Calculated properties

At the DFT-PBEsol level, a Mn_Mo center in D019 MoIr3 (1 out of 6) shows a DOS near EF (about ±0.4 eV) of 0.619 states/eV per atom, a spin polarisation of the electronic states near the Fermi level of 16.39 %, a M_tot per cell of 3.578 Bohr magnetons and a maximum spin magnetic moment on a single atom of 3.160 Bohr magnetons.
According to vdW-DF2, monoclinic Si4PN3 (space group C2/m) (remark: doubtful: the gap is so narrow that the bands may be inverted) has a hole eff. mass (directional harmonic avg.) of 0.419 m_e.